DFT results

When a Ti–vacancy defect pair (Ti_Zr–Va_O) in m-ZrO2 (charge -1, spin 1/2, on the O site with 3 Zr at a mean 2.09 Å, about C1 symmetry, nucleus: Zr with 6 O at 2.04 to 2.29 Å, 3.36 Å from the atom with the most spin) is calculated with HSE06 (remark: hardly checked against measurements for such a metal; the isotropic part lacks core polarization), the axial ⁹¹Zr hyperfine coupling b (A∥ = a + 2b) is -2.29 MHz.